First-principles data

With B3LYP-D4/C-PCM, we obtain for the first intermediate in the aqueous cleavage of the Ti-O bond of TiF3-OSi(OH)3 (a cluster model of a silicate of Ti) by HF2⁻ (3 further explicit waters, etchant at 1 mol/L, a path on which the metal first binds the new group; at this point: with the bond whole and a new group other than water on the metal) a Ti-O distance (bond to the leaving group) of 1.798 Å.